Computed values

Task: estimate the r2SCAN+rVV10 result for the reaction In(CH3)3(g) → In(CH3)2* + CH3* (dissociative adsorption; In(CH3)2 goes to the N atom and CH3 to the Ga atom) at two bonded surface atoms (bare Ga and bare N) on clean (10-10)-oriented GaN surface (surface supercell of 1.32 nm²).
Answer: zero-point correction to the adsorption energy before reaction 0.05 eV and zero-point correction to the reaction energy (from the separated reactants to the product) 0.08 eV

Task: estimate the r2SCAN+rVV10 result for the reaction O-H* + ZrCp(NMe2)3 → O-Zr(C5H5)(NMe2)2* + HNMe2 (first ligand exchange) on low-cristobalite SiO2(101) with 4.9 single silanol groups per square nanometre (surface supercell of 1.63 nm²).
Answer: zero-point correction to the adsorption energy before reaction 0.03 eV and zero-point correction to the reaction energy (from the separated reactants to the separated products) 0.03 eV